Au3InSb2(100) surface (I4/mmm), 5.9-Å-thick slab / LDA (remark: doubtful) / average DOS within approximately ±0.2 eV of the Fermi level: 0.542 states/eV per atom